Within r2SCAN+rVV10, the reaction Mo(cht)(CO)3 → Mo(cht)(CO)2* + CO* (Mo(cht)(CO)3 = tricarbonyl(cycloheptatriene)molybdenum) at a full inhibitor layer of trimethoxy(propyl)silane (bound by Si(nPr)(OMe)3 → SiC5H13O2* + CH3O*; 1.7 per nm²) on pristine (100) surface of TiN (1.78 nm² cell) (remark: not checked against measurements) is found to have an E(adsorbed products) − E(separated reactants) of 0.03 eV.